crystal; system; method; remark; energy of the segregated solute minus that of the solute on a substitutional site in bulk Mo [eV]
Sn-doped Σ11 (332)[1-10] symmetric tilt grain boundary in bcc Mo; substituting for Mo 1.9 Å from the boundary plane, one solute atom per 0.93 nm²; DFT (r2SCAN); this method missed its lab check; -0.18